First-principles data

Formula & Symmetry & System & Method & Theoretical largest energy gap near the Fermi level [eV] & Theoretical HOMO-LUMO gap [eV] \\
\hline
Cd4Zn2STe5 & Cm & Sb at the Te position (site 1 of 5), 1 in 15 & N12 & 0.394 & 0.000 \\